First-principles data

Calculations on BeTe(001) contacted by MoAl₅ with r²SCAN yield an interfacial energy of 1.26 J/m^2.

With a dielectric-dependent hybrid+SOC, we obtain for β-Al1.25Ga0.75O3/β-Al0.75In0.25GaO3 on β-Al0.75In0.25GaO3(010) (remark: this method failed a lab check: barrier for holes) a valence band offset (β-Al₁.₂₅Ga₀.₇₅O₃ relative to β-Al₀.₇₅In₀.₂₅GaO₃) of -0.099 eV.

With r2SCAN+rVV10, we obtain for Pm-3m YPt3(111) on P63/mmc Ti2AlN(0001) a work of separation W_sep of 5.29 J/m^2, a smallest cross-interface atomic separation of 2.67 Å and a contact potential difference Φ(YPt₃) − Φ(Ti₂AlN) of -0.50 eV.

With r2SCAN+rVV10, we obtain for the Hf₂Ge(101)/RbTmO₂(101̄1) interface a smallest cross-interface atomic separation of 1.96 Å and an interfacial dipole energy of 4.56 eV.